DFT results

- α-cristobalite SiO2(101) surface with 4.9 Si-H groups per nm², bis(cyclopentadienyl)ruthenium adsorbed, 1.63 nm² cell: transition-state theory on HSE06-D3(BJ)//r2SCAN+rVV10 (remark: not checked against measurements) activation energy of non-dissociative desorption at 250 °C (Arrhenius) 0.46 eV, log10 of the rate constant for non-dissociative desorption in s⁻¹ at 150 °C 10.7, log10 of the rate constant for non-dissociative desorption in s⁻¹ at 250 °C 11.8, log10 of the rate constant for non-dissociative desorption in s⁻¹ at 350 °C 12.5, log10 of the rate constant for non-dissociative desorption in s⁻¹ at 450 °C 13.0